DFT results

CaBi2Te4 (space group R-3m) by r²SCAN+rVV10 => nearest neighbours (Bi–Te) 3.06 Å, nearest neighbours (Ca–Te) 3.16 Å
BiFeO4 (space group I41md) by r²SCAN+U shifted to the HSE06 gap => calculated onset above band gap 0.80 eV, onset of direct absorption at 10 per μm 2.92 eV, direct absorption at 589 nm 2.9 per μm, efficiency of an ideal solar cell 0.5 μm thick by direct absorption 13.9 %
Y3Mg3Pt2Au (space group P-62m) by r²SCAN => wavelength (dip in reflectance) 720 nm, reflectance (dip in reflectance) 49 %
Ca2Zn (space group I4/mmm) by r²SCAN => nearest neighbours (Ca–Zn) 3.16 Å
Zn2TiO4 (space group C2) by r²SCAN shifted to the HSE06 gap => onset of direct absorption at 1 per μm 4.27 eV, calculated onset above band gap 0.30 eV, onset of direct absorption at 10 per μm 4.64 eV, direct absorption at 589 nm 0.00 per μm, efficiency of an ideal solar cell 0.5 μm thick by direct absorption 0.0 %
YCo4Au3O12 (space group Im-3) by r²SCAN+U => mean Bader basin volume (Y) 11.2 Å³, mean Bader basin volume (Co) 7.2 Å³, mean Bader basin volume (Au) 14.3 Å³, mean Bader basin volume (O) 9.4 Å³
TlRa2Ca3Cu4O11 (space group Pmm2) by r²SCAN => states at Fermi level with spin-orbit coupling 0.19 per eV per atom
BaAgAl (space group C2/m) by r²SCAN => colour CIELAB (L*) 76, colour CIELAB (a*) 1, colour CIELAB (b*) -1, colour CIELAB (C*) 2